Computed values

[rev-vdW-DF2] Ba1 Rh3 Sn2 (P6/mmm, No. 191): density of states within about 0.2 eV of the Fermi energy = 0.389 states/eV per atom
[DD-RSH-CAM] Ag1 Cu3 Nb4 O12 (P1, No. 1): calculated band gap = 2.41 eV
[r2SCAN] Ir3 Ru1 (Pm-3m, No. 221), lattice parameters set to ZrIr3 values: density of states within about 0.2 eV of the Fermi energy = 1.071 states/eV per atom, average Fermi velocity = 5.998 10⁵ m/s
[PET-OMat-S (machine-learned potential)] Ag2 Co1 Cu2 (I4/mmm, No. 139): GH = 36.95 GPa, VRH Young's modulus = 100.6 GPa, C11 = 180.4 GPa, C12 = 77.88 GPa, C13 = 110.7 GPa, C33 = 131.5 GPa
[PBEsol] C1 Ge1 Si2 (Cm, No. 8): density of states within about 0.4 eV of the Fermi energy = 0.153 states/eV per atom
[PBEsol] ordered Cd0.2Zn0.8O (I4/mmm, No. 139), (001) in-plane biaxial strain of -1%: strain-induced change in total energy = 1.531 meV per atom, average in-plane stress (tensile positive) = -2.264 GPa
[r²SCAN+D3(BJ)-ATM] Al7 As4 P1 Sb2 (R3m, No. 160): average electron effective mass = 0.35 m₀
[SevenNet-l3i5 (machine-learned potential)] Ag3 Cu2 Ni1 Sb2 (R3m, No. 160): ΔEf = 0.08 eV atom⁻¹
[PET-MAD-S 1.6 (machine-learned potential)] copper cadmium germanium sulfide (P1, No. 1): ΔEf = -0.53 eV atom⁻¹
[r2SCAN] ordered Sn0.75Ge0.25Te (P2/c, No. 13), -1.5% [001] uniaxial strain: lattice parameter along the a axis = 7.751 Å, unit-cell parameter b = 9.002 Å, lattice constant c = 7.567 Å, volumetric mass density = 6.271 g/cm³, average nearest-neighbour interatomic distance = 2.998 Å, shortest Sn nearest-neighbour distance = 3.060 Å
[HSE06] Ti3NbMn4 (Pmmm): density of states within about 0.4 eV of the Fermi energy = 0.895 states/eV per atom
[PBEsol] Ge2 Hg1 S2 Te1 (P-3m1, No. 164): density of states within about 0.2 eV of the Fermi energy = 0.176 states/eV per atom